Bi4Te4SeS (P2/m, #10), [010] axis strained uniaxially by -0.75% by HSE06+D3 => calculated E$_g$ 0.7 eV
cubic AsCoNi (No. 216) by r2SCAN+SOC => calculated E$_g$ 0.0 eV
rhombohedral niobium disulfide (NbS$_2$) (No. 166), -1.2% isotropic strain within the (0001) plane by HSE06+D3(BJ) => calculated E$_g$ 0.0 eV [experimental value: unstrained NbS2 (2H, P63/mmc): band gap = 0 eV (a metal, no gap)]
tetragonal Br$_4$CaK$_2$ (No. 139), same cell size and shape as Rb$_2$CaBr$_4$ by evGW@r2SCAN => calculated E$_g$ 7.4 eV
orthorhombic B$_6$Nb$_4$Zr (No. 65), same cell size and shape as Nb$_4$VB$_6$ by MS0 => calculated E$_g$ 0.0 eV
cubic CoMnRhSi (No. 216), -2% isotropic strain within the (001) plane by HSE06 => calculated E$_g$ 0.0 eV
Hf4Mo (C2/m) by PBEsol+DMFT => calculated E$_g$ 0.0 eV
L10 CoPt (P4/mmm), -1.5% biaxial strain in the (001) plane by WC => calculated E$_g$ 0.0 eV [experimental value: unstrained CoPt (phase not stated): band gap = 0 eV (metallic, no gap)]